DFT results

Formula & Symmetry & Theory & V/N [Å³ per atom] \\
\hline
orthorhombic CaO$_3$ & Aea2, #41 & r²SCAN & 12 \\